DFT results

With r2SCAN+U, we obtain for SrMnIrO6 (P312) an incompressibility of 108 GPa.